Simulation summary

Ga₅AlP₂As₄ in Pm, P_As⁰ defect (site 3 of 4), 24-site supercell | PBEsol | mean outward shift of the defect site's first shell of neighbours -0.056 Å | largest shift of a host atom 0.067 Å
ω-Ti, V_Ti⁰ defect (14-fold site), 36-site supercell | PBEsol | mean outward shift of the defect site's first shell of neighbours 0.007 Å | largest shift of a host atom 0.011 Å
Al₃P₂As in P3m1, V_As⁰ defect, 24-site supercell | r²SCAN | mean outward shift of the defect site's first shell of neighbours -0.179 Å | largest shift of a host atom 0.269 Å
zinc-blende AlSb, V_Sb⁰ defect, 32-site supercell | PBE | mean outward shift of the defect site's first shell of neighbours -0.297 Å | largest shift of a host atom 0.297 Å
SrHfCu₂Sb₄ in P4mm, V_Sb⁰ defect (site 2 of 3), 32-site supercell | PBE | mean outward shift of the defect site's first shell of neighbours -0.542 Å | largest shift of a host atom 0.550 Å
MgCdHgZnTe₄ in I4̄, Cd_Mg⁰ defect, 32-site supercell | LDA | mean outward shift of the defect site's first shell of neighbours 0.019 Å | largest shift of a host atom 0.020 Å
Rb₄Pd₃Ni₃S₈ in C2, Ni_Pd⁰ defect (site 3 of 3), 36-site supercell | r²SCAN | mean outward shift of the defect site's first shell of neighbours -0.133 Å | largest shift of a host atom 0.142 Å
Ti2SSe3 in P3m1, neutral S vacancy, 24-atom cell | PBE+D3(BJ) | mean outward shift of the defect site's first shell of neighbours 0.163 Å | largest shift of a host atom 0.166 Å
ordered GaP₀.₅Sb₀.₅ in P4̄m2, Sb_P⁰ defect, 32-site supercell | PBE | mean outward shift of the defect site's first shell of neighbours 0.216 Å | largest shift of a host atom 0.217 Å
SnGe₃Si₂N₈ in Pm, V_Ge⁰ defect (site 2 of 3), 28-site supercell | PBEsol | mean outward shift of the defect site's first shell of neighbours 0.160 Å | largest shift of a host atom 0.415 Å
In₃PAs₂ in P3m1, P_In⁰ defect (next to 4 As), 24-site supercell | PBE | mean outward shift of the defect site's first shell of neighbours -0.159 Å | largest shift of a host atom 0.225 Å
Cu₃TeS₃Cl in R3m, V_Cu⁰ defect, 32-site supercell | r²SCAN | mean outward shift of the defect site's first shell of neighbours 0.015 Å | largest shift of a host atom 0.122 Å
In₂GaAl₃N₆ in P3m1, V_In⁰ defect (site 2 of 2), 36-site supercell | PBE | mean outward shift of the defect site's first shell of neighbours 0.037 Å | largest shift of a host atom 0.177 Å
6H-ZnS in P6₃mc, V_S⁰ defect (site 2 of 3), 36-site supercell | PBEsol | mean outward shift of the defect site's first shell of neighbours -0.271 Å | largest shift of a host atom 0.537 Å
GaNbS2Se2 in Pm, neutral Ga vacancy, 24-atom cell | r2SCAN+D3(BJ) | mean outward shift of the defect site's first shell of neighbours -0.172 Å | largest shift of a host atom 0.627 Å
SrMnO₃ in I4/mcm, V_Mn⁰ defect, 40-site supercell | PBEsol | mean outward shift of the defect site's first shell of neighbours 0.149 Å | largest shift of a host atom 0.159 Å
ScYO₃ in R3c, V_Y⁰ defect, 30-site supercell | PBEsol | mean outward shift of the defect site's first shell of neighbours 0.327 Å | largest shift of a host atom 0.390 Å
ordered W₀.₅Mo₀.₅N in P3m1, V_W⁰ defect (site 1 of 2), 32-site supercell | LDA | mean outward shift of the defect site's first shell of neighbours 0.031 Å | largest shift of a host atom 0.179 Å
rutile TiO₂ in P4₂/mnm, V_Ti⁰ defect, 24-site supercell | r²SCAN | mean outward shift of the defect site's first shell of neighbours 0.204 Å | largest shift of a host atom 0.562 Å
Au₄In₇Sb in Amm2, V_In⁰ defect (site 2 of 5), 24-site supercell | PBEsol | mean outward shift of the defect site's first shell of neighbours -0.055 Å | largest shift of a host atom 0.139 Å
α-LiGaO2 in R-3m, neutral Li vacancy, 28-atom cell | LDA | mean outward shift of the defect site's first shell of neighbours 0.065 Å | largest shift of a host atom 0.069 Å
GaAl4Sb5 in R3m, neutral Ga-on-Al antisite (site 2 of 4), 40-atom cell | PBEsol | mean outward shift of the defect site's first shell of neighbours -0.010 Å | largest shift of a host atom 0.013 Å
SnSi₅ in P3m1, V_Si⁰ defect (site 1 of 5), 24-site supercell | PBEsol | mean outward shift of the defect site's first shell of neighbours -0.363 Å | largest shift of a host atom 0.883 Å
In₄Ga₄As₇Sb in Amm2, V_As⁰ defect (site 3 of 5), 32-site supercell | PBEsol | mean outward shift of the defect site's first shell of neighbours -0.243 Å | largest shift of a host atom 0.500 Å
InGaAlP₃ in P3m1, V_In⁰ defect, 24-site supercell | PBEsol | mean outward shift of the defect site's first shell of neighbours -0.327 Å | largest shift of a host atom 0.384 Å
paraelectric CsH₂PO₄, V_O⁰ defect (5-fold site), 32-site supercell | r²SCAN (remark: doubtful: the cell's symmetry or starting geometry may have kept it from a lower structure) | mean outward shift of the defect site's first shell of neighbours -0.097 Å | largest shift of a host atom 0.274 Å
Hf3Ti3C2N4 in Cm, neutral Ti vacancy (next to 2 C and 4 N), 36-atom cell | r²SCAN | mean outward shift of the defect site's first shell of neighbours 0.107 Å | largest shift of a host atom 0.173 Å
MnFePd₆ in Fm3̄m, V_Pd⁰ defect, 32-site supercell | PBE | mean outward shift of the defect site's first shell of neighbours -0.045 Å | largest shift of a host atom 0.062 Å
Mg₂ZnPAs in P3m1, As_Zn⁰ defect, 30-site supercell | PBE | mean outward shift of the defect site's first shell of neighbours 0.141 Å | largest shift of a host atom 0.172 Å
ordered NbS₀.₅Se₁.₅ in P3m1, V_Se⁰ defect (site 1 of 3), 24-site supercell | PBE+D3(BJ) | mean outward shift of the defect site's first shell of neighbours 0.180 Å | largest shift of a host atom 0.368 Å
InGaMgO₄ in R3m, V_Mg⁰ defect, 28-site supercell | PBEsol | mean outward shift of the defect site's first shell of neighbours 0.134 Å | largest shift of a host atom 0.159 Å
Ga₂AsBi in R3m, V_Ga⁰ defect (next to 1 As and 3 Bi), 28-site supercell | LDA | mean outward shift of the defect site's first shell of neighbours -0.415 Å | largest shift of a host atom 0.464 Å